Simulation summary

aqueous Si–N hydrolysis of the Si(NH2)F2-N(SiH3)2 cluster model of SiN_x with water as the attacking species, neat H₂O, associative path, 3 added explicit H₂O | ωB97M-V/SMD//B3LYP-D4 (remark: this method missed its lab check) | ΔG of the reactant complex vs. separated reactants (25 °C) 20.7 kJ/mol | relative Gibbs energy of TS1 (Si-O formation, 25 °C, separated reactants taken as zero) 33.1 kJ/mol | ΔG(INT1, adduct) at 25 °C relative to separated reactants 23.7 kJ/mol | relative Gibbs energy of TS2 (3 H transfers, 25 °C, separated reactants = 0) 29.4 kJ/mol | Gibbs free energy change from the separated reactants to the second intermediate, an adduct, at 25 °C -21.8 kJ/mol | relative Gibbs energy of the third transition state (Si-O bond formation, 25 °C, separated reactants = 0) -5.0 kJ/mol
Si-H bond oxidation by HO2⁻ in water (Si cluster model Si(SiH3)2(OH)-H), reactants plus 3 explicit H2O, etchant conc. 1 M, multistep oxidative route | DLPNO-CCSD(T)/CBS//B3LYP-D4 plus ωB97M-V/SMD solvation (remark: this method missed its lab check) | ΔG of the reactant complex vs. separated reactants (25 °C) -14.4 kJ/mol | relative Gibbs energy of TS1 (Si-O formation, 25 °C, separated reactants taken as zero) 18.7 kJ/mol | relative Gibbs energy of the intermediate adduct (25 °C, separated reactants taken as zero) 5.0 kJ/mol | Gibbs energy at 25 °C of the second activated complex (formation of H–O, scission of Si–H and O–O, transfer of hydrogen) taking the separated reactants as zero 37.8 kJ/mol | G(product complex) − G(separated reactants) at 25 °C -457.6 kJ/mol
aqueous W–O hydrolysis (cluster: WO2(OH)-OWO2OH, model for: WO3, reagent: H2O, assisting species: NH3), 3 additional explicit water molecules, 1 M etchant, hydrolysis | ωB97M-V/SMD//B3LYP-D4 (remark: this method missed its lab check; includes the metal's uptake of water; the metal may hold too few waters; forms with a further bridge, which can be much lower, were left out) | ΔG of the reactant complex vs. separated reactants (25 °C) -81.9 kJ/mol | G(TS) − ΣG(isolated reactants) for W–O bond cleavage at 25 °C -26.8 kJ/mol | G(product complex) − G(separated reactants) at 25 °C -36.8 kJ/mol
aqueous Si-N bond scission in Si(OH)3-NHSiH3 (a cluster representing silicon nitride) by H3PO4 in the presence of H3O⁺, associative reaction path, 1 M etchant as a preformed complex, 3 added explicit waters | ωB97M-V/C-PCM//B3LYP-D4 (remark: this method missed its lab check) | ΔG of the reactant complex vs. separated reactants (25 °C) 1.7 kJ/mol | relative Gibbs energy of TS1 (Si-O formation, 25 °C, separated reactants taken as zero) 31.8 kJ/mol | relative Gibbs energy of the intermediate adduct (25 °C, separated reactants taken as zero) -8.4 kJ/mol | Gibbs energy of the Si–N cleavage transition state (TS2) at 25 °C measured from the reactants at infinite separation 5.2 kJ/mol | G(product complex) − G(separated reactants) at 25 °C -63.7 kJ/mol